DFT results

(1 1 -1) monoclinic GaY6Se5 surface (C2/m, monoclinic) / r²SCAN / work function Φ 2.07 eV
(0 0 1) tetragonal VMg4O5 surface (I4/m, tetragonal) / r²SCAN / E_ads(H) on an anion 1.67 eV
Ta6S (P-1), interstitial Li / r²SCAN / interstitial lithium binding energy -2.07 eV / insertion voltage V_ins (one Li atom added) -2.07 V / relaxation volume of one Li interstitial 9.1 Å3 / M_tot(host cell + one Li atom) − M_tot(host cell) 0.00 Bohr magnetons
monoclinic Ti2Fe4O9 (Cc, monoclinic) / r2SCAN+U / O vacancy formation energy E_vac at the surface 2.64 eV
tetragonal AgLi (I41/amd, tetragonal) / r²SCAN / ΔHf -0.15 eV per atom
tetragonal AlRu4Si3 (I4/mmm, tetragonal) / r²SCAN / ρ 8.59 g cm⁻³ / signed distance to the hull of all other phases (positive above) 5 meV/atom / atomization energy per atom 6.08 eV per atom / density of states at the Fermi energy 0.17 per eV per atom
Cu2GeSeS2 (Imm2), (010) surface / r2SCAN+rVV10 / specific surface energy 0.58 J/m²
Mn8Co (I4/mmm), (001) surface, slab: large / RPBE / RPBE ΔE_ads(*C) 0.55 eV / RPBE ΔE_ads(*O) -1.11 eV / RPBE adsorption energy difference E_ads(C) − E_ads(O) 1.66 eV
(3 3 1) cubic OsReHf2 surface (Fm-3m, cubic) / r²SCAN / work function Φ 4.36 eV
monoclinic SnZnCu2Se2S2 (C2, monoclinic) / HSE / calculated smallest direct gap 0.89 eV / calculated E_gap with SO coupling 0.85 eV
Sc3Mn4Ge4 (Immm), double counting: fixed, kelvin: 600 / r2SCAN+DMFT at 600 K with a fixed double counting / magnetic-ion PDOS normalized to the total DOS at the poorer DMFT gap edge (0 when the gap is absent or determined by a wide band) 0.00 %
hexagonal GaSc2C (P63/mmc, hexagonal) / r²SCAN / ΔHf -0.62 eV per atom